* pentatitanium trisilicide (Ti5Si3) in P6_3/mcm, No. 193, 0.2 at.% Ti-rich: PBEsol + transition-state theory with r2SCAN vibrations (remark: the same calculation in r2SCAN missed its lab check on diffusion in compounds; a lower path may exist) Arrhenius activation energy at 300 °C of the net-transport (not tracer) diffusivity of Ti (in the basal plane) 4.56 eV, log10 of the net-transport (not tracer) diffusivity of Ti in cm²/s at 100 °C (in the basal plane) -60.7, log10 of the net-transport (not tracer) diffusivity of Ti in cm²/s at 300 °C (in the basal plane) -39.7, log10 of the net-transport (not tracer) diffusivity of Ti in cm²/s at 400 °C (in the basal plane) -33.7
* titanium monosilicide (TiSi) in Pnma, No. 62, 0.2 at.% Si-rich: RPBE + transition-state theory with r2SCAN vibrations (remark: the same calculation in r2SCAN missed its lab check on diffusion in compounds; leaves out a mechanism that could be faster; a lower path may exist) Arrhenius activation energy at 300 °C of the net-transport (not tracer) diffusivity of Ti (along c) 2.85 eV, log10 of the net-transport (not tracer) diffusivity of Ti in cm²/s at 100 °C (along c) -43.2, log10 of the net-transport (not tracer) diffusivity of Ti in cm²/s at 300 °C (along c) -29.8, log10 of the net-transport (not tracer) diffusivity of Ti in cm²/s at 400 °C (along c) -26.1
* titanium disilicide (TiSi2) in Fddd, No. 70, Si excess of 0.2 at.%, cell axes labeled in order of increasing length: r2SCAN + transition-state theory with r2SCAN vibrations (remark: this method missed its lab check on diffusion in compounds; leaves out a mechanism that could be faster; a lower path may exist) Arrhenius activation energy at 300 °C of the net-transport (not tracer) diffusivity of Ti (along a) 4.30 eV, log10 of the net-transport (not tracer) diffusivity of Ti in cm²/s at 100 °C (along a) -60.5, log10 of the net-transport (not tracer) diffusivity of Ti in cm²/s at 300 °C (along a) -40.3, log10 of the net-transport (not tracer) diffusivity of Ti in cm²/s at 400 °C (along a) -34.7, prefactor of the net-transport (not tracer) diffusivity of Ti (along a) 0.003 cm²/s, activation volume of the net-transport (not tracer) diffusivity of Ti (along a) 1.31 atomic volumes